Computed values

| Compound | Space group | System | Functional | Remark | Result |
|---|---|---|---|---|---|
| antifluorite K2Te | - | - | HSE06 hybrid DFT | - | magnetic moment 0.00 μB per atom |
| MgSb2Se4 | Cmc21 | - | HSE06 hybrid DFT | - | computed band gap 1.64 eV |
| Gd3ScO6 | Cmc21 | - | r2SCAN meta-GGA | - | volume 14.1 Å³ per atom |
| CdInAsS | R3m | - | r2SCAN meta-GGA | - | shear modulus 23 GPa; Young's modulus 62 GPa |
| Fe3V(PO4)4 | Pm | - | r2SCAN+U | - | magnetic moment 0.00 μB per atom |
| GdY2Ni9 | R-3m | (0001) surface | r2SCAN meta-GGA | - | work function 3.07 eV |
| SrNiAl4 | Cmcm | (010) surface, no spin | r2SCAN meta-GGA | - | work function 3.95 eV |
| YNi3ZnAl | P2/m | - | r2SCAN meta-GGA | - | magnetic moment 0.00 μB per atom |
| P2S3 | P21/c | - | r2SCAN+D3 | - | barrier to sliding 4.53 meV/Å²; barrier to sliding, at the harder gap if there are two 4.53 meV/Å² |
| Y3InSe6 | R3 | - | r2SCAN meta-GGA | - | magnetic moment 0.00 μB per atom |
| BaY2PdO5 | P4/mbm | - | r2SCAN meta-GGA | - | lattice thermal conductivity in r2SCAN at 300 K in the best direction 3.88 W/(m K) |
| Cd2ZnS3 | Cmc21 | - | r2SCAN meta-GGA | - | density 4.60 g/cm³; energy above competing phases 4 meV/atom; cohesive energy 2.93 eV/atom |
| KDySe4 | P4/nbm | - | r2SCAN+rVV10 | - | bulk modulus 41 GPa |
| ErNi4As2 | P42/mnm | - | DFT (PBEsol) | - | resistivity at 300 K of a square wire 8 nm wide 26.5 μΩ cm |
| CaCe2N3 | C2/m | - | r2SCAN meta-GGA | - | volume 16.1 Å³ per atom |
| Al5As3Se3 | Pmm2 | - | r2SCAN meta-GGA | - | volume 24.0 Å³ per atom |
| Ba3LaO4 | C2/m | - | r2SCAN meta-GGA | - | magnetic moment 0.00 μB per atom |
| CoTa6C3S6 | C2/m | - | r2SCAN, for the best-conducting or the mean polarisation | above a zero of ε1 at 1.81 eV that is too damped to count | energy of the lowest plasmon for the best-conducting or the mean polarisation 22.56 eV |
| LaMgNi2Ge2 | P-3m1 | - | r2SCAN meta-GGA | - | logarithmic mean energy of the phonons that couple in r2SCAN 8.6 meV; London penetration depth without defects in r2SCAN 64 nm; coherence length without defects in r2SCAN 40 nm; spread of the superconducting gap over the Fermi surface in r2SCAN 109 %; product of λ and the phonons' mean square energy in r2SCAN 144 meV² |
| HfAl | P4/mmm | - | r2SCAN, for the best-conducting or the mean polarisation | above a zero of ε1 at 1.73 eV that is too damped to count | energy of the lowest plasmon for the best-conducting or the mean polarisation 17.01 eV |
| ordered AgGa0.5Al0.5S2(100) slab | I-4 | - | r2SCAN meta-GGA | - | surface energy 0.80 J/m² |
| CaBr4 | P-1 | - | r2SCAN meta-GGA | - | volume 31.9 Å³ per atom |
| ordered GaSb0.25P0.75 | Amm2 | - | r2SCAN+rVV10 | - | lattice thermal conductivity along a at 300 K by the Boltzmann equation in r2SCAN 33.24 W/(m K); lattice thermal conductivity along b at 300 K by the Boltzmann equation in r2SCAN 26.48 W/(m K); lattice thermal conductivity along c at 300 K by the Boltzmann equation in r2SCAN 24.95 W/(m K); free path beyond which half of the heat is carried at 300 K by the Boltzmann equation in r2SCAN 225.5 nm; mean lattice thermal conductivity with one isotope of each element at 300 K by the Boltzmann equation in r2SCAN 29.24 W/(m K); share of the heat-carrying phonons' scattering that is by four-phonon collisions at 300 K by the Boltzmann equation in r2SCAN 12.0 % |
| chalcopyrite CdGeP2 | I-42d | - | phonons at Γ and the response to a field (r2SCAN+rVV10) | - | static permittivity, as AMSET was given it 13.0; polar phonon's effective energy 39 meV |
| MgBeSn2P4 | I-4 | - | r2SCAN+rVV10 | - | formation energy -0.33 eV per atom |
| AlSi3C3N | Pm | - | HSE06 hybrid DFT | - | computed band gap 3.56 eV |
| chalcopyrite CuGaTe2(110) slab | I-42d | - | r2SCAN+rVV10 | - | ionization energy 4.89 eV |
| CsH2PO3 | P21/c | - | r2SCAN meta-GGA | - | shear modulus 7 GPa; Young's modulus 18 GPa |
| LaAgZnAs2 | P2/m | - | r2SCAN+rVV10 | - | formation energy -0.83 eV per atom |
| Y4Ti3O12 | P-1 | - | a fit to the RPA's screening (on r2SCAN's bands) | - | inverse range of the screening 1.42 Å⁻¹ |
| Li2VF6 | P42/mnm | - | HSE06 hybrid DFT | - | computed least direct gap 3.48 eV |
| K2SiAs2 | Ibam | - | HSE06 with spin-orbit coupling | - | excess of the least direct gap over the band gap by HSE06 with spin-orbit coupling 0.36 eV; narrowing of HSE06's band gap by spin-orbit coupling 0.00 eV |